* Zn₇Mo in Fm3̄m: r²SCAN, quasi-harmonic to first order r²SCAN orientation-averaged coefficient of linear thermal expansion at room temperature 15.7 ppm/K, r2SCAN average linear TEC in the range 300–1000 K 16.2 ppm/K, r2SCAN Grüneisen parameter γ at room temperature 1.96, r2SCAN thermal pressure coefficient at room temperature 5.45 MPa/K